Calculated properties

We ran HSE06 on r²SCAN+rVV10 geometries on polar o-ZrO2 with 6.25% of the cations replaced by Ba and 3.12% of the O sites left vacant as compensation (film orientation (001), biaxial strain 0%, one Zr30Ba2O62 SQS, switching path: uniform, via tetragonal) (remark: not checked against measurements; the tetragonal structure is distorted; the reversed state isn't stable) and found that its Eb to reach the tetragonal phase is 30.1 meV per formula unit.